DFT results

At the HSE06 hybrid DFT level, KInP2S7 (C2) (P = 1 GPa) shows a computed min. direct gap of 3.255 eV.